DFT results

CrVO4-type InPO4 (Cmcm), (112) surface, ending in O over O and O by r2SCAN meta-GGA → filled surface-state position with respect to the VB maximum 0.17 eV, mean in-plane tensile surface stress 0.3 N/m
chalcopyrite CuBSe<sub>2</sub>, copper-site magnesium by r2SCAN with HSE06 band edges → luminescence band width at room temperature for capture of a hole by the defect with charge 0 0.40 eV
Ti6AlSi (P-6m2), (10-10) surface, ending in 2 Ti over TiSi by r2SCAN meta-GGA → E<sub>vac</sub> − E<sub>F</sub> 3.6 eV
luzonite-type Ga<sub>3</sub>AlAs<sub>4</sub>, interstitial aluminum diffusion, ion charge: 3, path: the easiest by r2SCAN on a learned potential's paths → migration energy barrier 0.97 eV
MgMn2O4 (Cm), (11-1) surface, ending in half a plane of Mg over Mn2O4, from the bulk band edges by HSE06 hybrid DFT → ionisation energy 5.5 eV
Sr2CaWO6 (P21/c), N on O's site, site 4e at 0.27 0.73 0.45, in the growth that favours it most by r2SCAN with HSE06 band edges (remark: further charges may be stable) → formation energy (charge +3, Fermi level at VBM) -2.48 eV, formation energy (charge +2, Fermi level at VBM) -1.70 eV, formation energy (charge +1, Fermi level at VBM) 0.28 eV, formation energy (charge 0, Fermi level at VBM) 2.22 eV, formation energy (charge -1, Fermi level at VBM) 4.19 eV
ZrGeTe (P4/nmm), (001) surface, ending in Te over Zr by r2SCAN meta-GGA → surface energy 0.1 J m⁻²
monoclinic NiAu<sub>2</sub>F<sub>8</sub> (010) surface (#14), outermost layer F, subsurface AuF<sub>2</sub> (out of AuF<sub>3</sub>), F (out of AuF<sub>3</sub>) and Ni, from the bulk band edges by HSE06 hybrid DFT → EA 6.4 eV
monoclinic MgTi<sub>11</sub>O<sub>20</sub> (010) surface (#8), outermost layer 2 O, subsurface Ti<sub>2</sub>O<sub>2</sub>, Ti<sub>2</sub>O<sub>2</sub>, 2 O and MgTiO<sub>2</sub>, from the bulk band edges by r2SCAN+U → ionisation energy 4.5 eV
monoclinic Ge(SO<sub>3</sub>)<sub>2</sub> (#14), germanium-site gallium by r2SCAN with HSE06 band edges (remark: further charges may be stable) → acceptor ionization energy (1-/0) 2.16 eV, (1-/0) thermodynamic transition level below the conduction band edge 2.91 eV
tetragonal LiUN<sub>2</sub> (103) surface (#141), outermost layer Li, subsurface a half-occupied layer of N and N by r2SCAN meta-GGA → mean in-plane tensile surface stress 1.3 N/m
orthorhombic Sr<sub>2</sub>RhO<sub>3</sub> (001) surface (#71), outermost layer O, subsurface Sr, from the bulk band edges by HSE06 hybrid DFT → EA 1.6 eV